Calculated properties

When trigonal ordered Hg₀.₅Cd₀.₅Se(11-20) surface (P3m1) (film thickness 6.6 Å) is calculated with PBE+D4 (remark: doubtful: it includes the strain energy of another functional's geometry), the surface energy per unit area is 0.34 J/m^2. We ran DFT (PBE) on orthorhombic PbGeO₄(010) surface (Cmmm) (film thickness 10.3 Å) and found that its surface energy per unit area is 0.67 J/m^2. When tetragonal Pd₄Se(001) surface (P-42₁c) (film thickness 11.3 Å) is calculated with DFT (PBE) (remark: doubtful: it includes the strain energy of another functional's geometry), the surface energy per unit area is 1.00 J/m^2. We ran DFT-LDA on the (001) surface of LiGaO2 (I41/amd) (10.7 Å film) (remark: doubtful: it includes the strain energy of another functional's geometry) and found that its surface energy per unit area is 1.38 J/m^2. We ran SevenNet-0 (machine-learned potential) on the (11-20) surface of TiO2 (P6222) (6.7 Å film) and found that its surface energy per unit area is 0.54 J/m^2. In the lab, TiO2 (rutile, P42/mnm) shows a mean surface energy of 2.2 J/m² (calorimetry). When trigonal Mg₂CdZnO₄(11-20) surface (P3m1) (film thickness 8.2 Å) is calculated with DFT (PBE) (remark: doubtful: it includes the strain energy of another functional's geometry), the surface energy per unit area is 1.13 J/m^2. When the (010) surface of Si2CGe (Cm) (6.8 Å film) is calculated with PET-MAD-S 1.6 (machine-learned potential), the surface energy per unit area is 1.22 J/m^2. We ran PET-OMat-S (machine-learned potential) on rhombohedral CoPd(11-20) surface (R-3m) (film thickness 9.4 Å) and found that its surface energy per unit area is 1.68 J/m^2.